First-principles data

Q: What does HSE06 hybrid DFT give for O_i in YAl3N4 (Cm) (alloy with an ordered atomic arrangement) (remark: a lower state may be missing; not converged with the cell's size; the host's gap may be too narrow; this method missed its lab check)?
A: The transition level above valence band (+2/0) is 0.65 eV and the transition level below conduction band (+2/0) is 3.08 eV.

Q: What does rev-vdW-DF2 give for a bilayer of ZrSSe (S-Zr-Se from the bottom) in AbC BaC stacking (stacking listed bottom to top, anions in uppercase) (remark: not checked against measurements; sensitive to the choice of valence shells)?
A: The energy relative to AbC AcB stacking is -3.73 meV per unit cell and the interlayer spacing between the facing atomic planes is 3.036 Å.

Task: estimate the DD-r2SCAN result for Al_Y in bixbyite Y2O3 (yttrium site having 6 oxygen neighbours, mean distance 2.28 Å, excess of spin-up over spin-down worth 0 μB at charge 0 and 1 μB at charge -1) (remark: such values missed their lab check).
Answer: relaxation energy (charge 0, from the geometry of charge -1) 1.35 eV, Huang Rhys factor (charge 0, from the geometry of charge -1) 35, effective phonon energy (charge 0, along the 0/-1 configuration coordinate) 34 meV and effective phonon energy (charge -1, along the 0/-1 configuration coordinate) 34 meV

Q: What does DFT (PBEsol) give for layered hexagonal (held flat) ZnS with Ca on 33.3% of the cation sites (stress-free, one quasi-random Zn32Ca16S48 cell) (remark: not checked against measurements)?
A: The lattice constant a is 4.217 Å and the lattice constant c is 5.589 Å.